Computed values

Crystal, Space group, Theory, Result, measured
POCl3, "Pmn21, #31", r2SCAN+D3(BJ), energy of formation -1.2 eV per atom, POCl3 (phase not stated): formation enthalpy = -628.9 kJ/mol (298 K)
Ni2MnTaO6, "R3, #146", r²SCAN, volume 10 Å³ per atom, -